| compound | symmetry | theory | result |
|---|---|---|---|
| HgGe2Bi2 | P-3m1 | r²SCAN+rVV10 | density ρ 7.80 g/cm3; energy above the convex hull of competing phases 203 meV atom⁻¹; cohesive energy per atom 2.59 eV/atom; D(E_F) 0.17 per eV per atom |
| Te₂S₃ | C2, no. 5 | r²SCAN+rVV10 | density ρ 4.07 g/cm3; energy above the convex hull of competing phases 26 meV atom⁻¹; cohesive energy per atom 2.82 eV/atom |
| AuIrO₄ | C2/c, no. 15 | r2SCAN | density ρ 7.74 g/cm3; energy above the convex hull of competing phases 228 meV atom⁻¹; cohesive energy per atom 3.96 eV/atom |
| Sr₃Au₂O₄ | P4̄2₁c, no. 114 | r2SCAN | density ρ 7.03 g/cm3; energy above the convex hull of competing phases 61 meV atom⁻¹; cohesive energy per atom 4.66 eV/atom |
| TlFeO₂ | P2₁, no. 4 | r²SCAN+U | density ρ 6.78 g/cm3; energy above the convex hull of competing phases 51 meV atom⁻¹ |
| La2Ni | C2/m | r2SCAN | density ρ 6.60 g/cm3; energy above the convex hull of competing phases 17 meV atom⁻¹; cohesive energy per atom 4.37 eV/atom; D(E_F) 0.91 per eV per atom |
| Bi₃Sb₅Te₃Se₉ | P2₁/m, no. 11 | r²SCAN+rVV10 | density ρ 6.37 g/cm3; cohesive energy per atom 2.96 eV/atom |
| CuHfF₂ | P4/mmm, no. 123 | r2SCAN | density ρ 7.74 g/cm3; energy above the convex hull of competing phases 415 meV atom⁻¹; cohesive energy per atom 5.20 eV/atom; D(E_F) 0.15 per eV per atom |